With HSE06-D3(BJ)//r2SCAN+rVV10 with a ωB97M-V cluster correction, we obtain for the etch step (*Ge)(*Si)SiCl2 + HCl(g) → (*Ge)SiCl3 + *SiH (HCl breaking the Si-Si back bond; once the site has reacted with 1 HCl) on Si0.5Ge0.5(100)-2×1 with one Cl saturating the dangling bond of each dimer atom (cell area 1.22 nm²) (remark: r2SCAN+rVV10 missed its lab check on barriers; includes the strain of a crowded layer; one random arrangement of the alloy; other bonds change too) an activation barrier (from the adsorbed state) of 2.05 eV, a transition-state energy (relative to the separated reactants) of 1.88 eV, a reverse barrier of 2.69 eV and an overall barrier (largest rise from any state to a later one) of 2.05 eV. With a mean-field microkinetic model on optB88-vdW//rev-vdW-DF2 (worse than guessing on published processes), we obtain for Ru thermal ALD on Ru(10-11) with Ru(DMBD)(CO)3 as the precursor and O2 as the co-reactant (doses: 10 Pa for 2 s then 100 Pa for 10 s, with 5 s purges, dmbd: 2,3-dimethylbutadiene) (remark: this model missed its lab check; the precursor already loosens a ligand as it lands; the model has no sink for the precursor's carbon, so any that stays limits growth; no sign that the precursor is stable; saturation is unsure, as dense layers rebuild the surface) a highest temperature of the ALD window (scanned from 50 to 400 °C) of 400 °C. With GGA-PBEsol, we obtain for perovskite-type BaZrO3 with 1 Ba atom and 1 O atom removed from a cell of 8 formula units (lowest-total-energy arrangement found, relaxed lattice and positions, Amm2, c ≥ b ≥ a pseudocubic, uniform single domain at 0 K, cell held fixed) (remark: the same calculation in r2SCAN+rVV10 missed its lab check) a mean static permittivity of 40.3, a static permittivity along a of 39.0, a static permittivity along b of 39.0 and a static permittivity along c of 42.8. With r2SCAN+rVV10, we obtain for a P atom (bonded to 3 O and C) of intact adsorbed BuPO3H2 on bare Mo(110) (coverage 0.65 per nm²) a shortest bond length P-O of 1.53 Å, a longest bond length P-O of 1.56 Å, a bond length P-C of 1.77 Å and a height above the adsorbate-free surface's top heavy atom of 3.2 Å. With r2SCAN+rVV10, we obtain for the band of the symmetric C-H stretch of CH2 bonded to C and Ru (2 modes per cell) at the reacting site after the step Ru(dmbd)(CO)3 → Ru(dmbd)(CO)2* + CO (dmbd = 2,3-dimethylbutadiene) on (0001)-oriented β-Si3N4 with 6.0 NH2 and 6.0 NH surface species per nm² (1.5 nm² surface cell) (remark: not checked against measurements; the product may have lower forms) an infrared intensity (per cell, field normal to the surface) of 22 km/mol. Calculations on the reaction 1/3 [CuI]3(g) + 1/8 Si2H6(g) → Cu(s) + 1/4 SiI4(g) + 3/8 H2(g) with CCSD(T) with measured sublimation enthalpies yield a reaction enthalpy at 298 K of -0.17 eV. Calculations on the cyclic surface species cyclo[C(CHCH)CHCHCHCH] on the mixed aluminum/ruthenium-terminated RuAl(110) face with optB88-vdW//rev-vdW-DF2 (remark: the same calculation in rev-vdW-DF2 missed its lab check) yield a formation energy (against CH4(g) and H2(g)) of 6.24 eV. With rev-vdW-DF2//r2SCAN+rVV10, we obtain for a neutral S atom on Si's site in clean Si(001)-2×1 (2.36 nm² cell) (remark: r2SCAN+rVV10 missed its lab check; the dopant has lost some of that site's bonds; the reference's carrier lies at the surface, so it depends on that one's depth) a segregation energy from the ninth atomic layer to the sixth atomic layer (negative if favourable) of -0.12 eV. With GGA-PBEsol, we obtain for boundary diffusion of Si along the Σ5 (001) TGB in face-centered cubic Ir (remark: the same calculation in r2SCAN missed its lab check; may depend on the cell's width) a migration barrier of the Si interstitial or interstitialcy (along [310]) of 2.48 eV and a migration barrier of the Si interstitial or interstitialcy (along [-130]) of 2.48 eV. Calculations on Bi on Al's site in α-Al2O3 (R-3c) (charge -1, spin 1/2, about C3 symmetry, nucleus: O with 3 Al at 1.81 to 1.91 Å and 1 Bi at 2.14 Å, 2.14 Å from the atom with the most spin, mean of 3 alike) with r2SCAN on HSE06 geometries yield a quadrupole coupling eQVzz/h of ¹⁷O of -2.18 MHz and a net spin on the atom (in its Voronoi cell) of 0.027 electrons. With r²SCAN, we obtain for the 3C polytype of SiC (F-43m) with titanium substituting for 3.12% of the carbon at a dopant density of 1.5×10²¹ cm⁻³ (periodic array of neutral dopants, at the undoped r2SCAN lattice, a competing form, site symmetry -43m) (remark: not checked against measurements) an energy relative to the preferred form with site symmetry 3m of 2.85 eV, a mean nearest-neighbor distance of Ti of 2.296 Å and a displacement of Ti from the lattice site of 0.00 Å. With optB88-vdW//rev-vdW-DF2, we obtain for the reaction SiI3* → SiI2* + I* on Ni-terminated δ-Ni2Si(100) (axes b < a < c) precovered with 13.4 Si per nm² (supercell area of 1.05 nm²) (remark: the same calculation in rev-vdW-DF2 missed its lab check on clean surfaces' barriers; the surface itself rearranges) an activation barrier from the adsorbed reactant of 0.50 eV and a reverse activation barrier from the separately adsorbed products of 0.94 eV. With optB88-vdW//rev-vdW-DF2, we obtain for the reaction Ti(C6H6)2* → Ti(cyclo[CCHCHCHCHCH])(C6H6)* + H* on Si-terminated C54-TiSi2(111) precovered with 1.7 C6H6 per nm² (supercell area of 1.82 nm²) (remark: the same calculation in rev-vdW-DF2 missed its lab check on clean surfaces' barriers; the barrier may be too low, as DFT didn't follow the whole path) an activation barrier from the adsorbed reactant of 0.68 eV. With rev-vdW-DF2, we obtain for an ordered monolayer of the carboxylic acid C12H24O2 (R-COOH → RCOO* + ½ H2, R = undecyl) on bare Au(111) (remark: not checked against measurements; without the herringbone reconstruction; a small difference, which magnifies errors) a reaction energy per added molecule (on going from 3.92 to 4.58 per nm², negative if favourable) of -0.8 eV and a reaction energy per added molecule (on going from 4.58 to 5.49 per nm², negative if favourable) of -0.9 eV. Calculations on Re on Zn's site in zinc-blende ZnS (F-43m) with HSE yield an emission width at 300 K (electron capture at charge +2) of 0.31 eV. With r²SCAN, we obtain for an O atom (bonded to 2 In and 1 Zn; to 3 In and 1 Zn without the defect; 3.02 Å from the defect) at interstitial H (charge +1; as a hydroxyl; nearest metals Zn at 2.5 Å, Zn at 2.5 Å, Ga at 2.5 Å, In at 2.7 Å and In at 3.2 Å) in amorphous In-Ga-Zn-O (In:Ga:Zn = 2:1:2) (remark: not checked against measurements; a learned potential made the glass; without the cell's charged background, about 0.2 eV higher per unit of positive charge; with the core hole its sign may differ) an initial-state O 1s binding-energy shift (relative to its element's mean in the defect-free film) of -0.45 eV and an initial-state O 1s binding-energy shift (relative to the same atom without the defect) of -0.01 eV. Calculations on P42/nmc tetragonal ZrO2, K on 6.25% of cation sites, compensating O vacancies on 4.69% of O sites (σ = 0, single SQS configuration, Zr30K2O61) with r2SCAN+rVV10 (remark: not checked against measurements; the tetragonal cell is distorted, and is tetragonal only on average; nearer to cubic than to tetragonal) yield a shortest edge of the pseudocubic cell of 5.133 Å, a middle edge of the pseudocubic cell of 5.133 Å and a longest edge of the pseudocubic cell of 5.160 Å. Calculations on a Ge_La-Ge_La pair in hexagonal lanthanum oxide (No. 164) (charge +1, spin 1/2, about C1 symmetry, nucleus: O with 5 La at 2.42 to 2.82 Å, 3.31 Å from the atom with the most spin, mean of 2 alike) with HSE (remark: this charge is never the stable one) yield a principal ¹⁷O hyperfine value (smallest in size) of -6.49 MHz, a principal ¹⁷O hyperfine value (middle in size) of -6.54 MHz, a principal ¹⁷O hyperfine value (largest in size) of -17.6 MHz and a core-polarization part of the isotropic ¹⁷O hyperfine coupling of 3.02 MHz. Calculations on a surface O atom (bonded to 2 Hf, and to Ti of the adsorbate; 0.5 Å below the adsorbate-free surface's top heavy atom) beside intact adsorbed TiI4 on hydroxylated monoclinic HfO2(-111) surface (2.3 terminal OH/nm², 2.3 bridging OH/nm²) (areal coverage of 0.76 per square nanometer) with HSE06 ΔSCF on r2SCAN+rVV10 geometries (remark: its lab check passed, but had no case like this; a bond of the surface opens) yield a core-level O 1s binding energy (from the vacuum level of the adsorbate-free surface, calibrated to one measured line) of 535.97 eV and a core-level O 1s binding-energy shift (relative to the substrate's own line) of 0.77 eV. Calculations on an O atom (bonded to 1 In and 2 Ga at 1.83 to 2.09 Å) in amorphous In-Ga-Zn-O (In:Ga:Zn = 2:3:1) (quenched sample no. 5, free of defects) with r²SCAN (remark: such values missed their lab check; a learned potential made the glass) yield a quadrupole coupling C_Q of ¹⁷O of 4.69 MHz and a field-gradient asymmetry η of 0.57. With r²SCAN, we obtain for a Cl_O-Ca_Ga pair in beta-gallium oxide (No. 12) (lowest-energy configuration for each charge state) (remark: not checked against measurements) a relaxation volume (charge +2, Fermi level at the valence band top) of 19.1 Å³ and a relaxation volume (charge +2, Fermi level at the conduction band bottom) of 33.6 Å³. Calculations on a Ga_Al-C_N pair in wurtzite aluminum nitride (No. 186) (charge 0, spin 1/2, about C1 symmetry, nucleus: N with 4 Al at 1.89 to 1.91 Å, 3.11 Å from the atom with the most spin) with HSE yield an isotropic ¹⁴N hyperfine coupling a of 5.51 MHz, an axial ¹⁴N hyperfine coupling b (A∥ = a + 2b) of 2.76 MHz, a quadrupole coupling eQVzz/h of ¹⁴N of 0.34 MHz, a field-gradient asymmetry η of 0.32, a net spin on the atom (in its Voronoi cell) of 0.049 electrons and a net s spin on the atom (in its PAW sphere) of 0.003 electrons. Calculations on the point defect Au_i in cubic ordered In0.75Al0.25As (No. 215) (chemically ordered alloy) with DD-RSH-CAM yield a distance from the Au atom to its nearest neighbour, As (charge +1) of 2.57 Å. Calculations on a Vac_Ge-F_O pair in alpha-quartz germanium dioxide (charge 0, spin 1/2, about C1 symmetry, nucleus: Ge with 4 O at 1.73 to 1.74 Å, 4.39 Å from the atom with the most spin) with PBEsol on HSE06 geometries (remark: the isotropic part lacks core polarization) yield an isotropic ⁷³Ge hyperfine coupling a of 1.29 MHz and an axial ⁷³Ge hyperfine coupling b (A∥ = a + 2b) of -0.05 MHz.